Calculated properties

Li4Co3Mn(PO4)4 (space group Pm, #6) by r²SCAN+U => energy of formation -2.34 eV per atom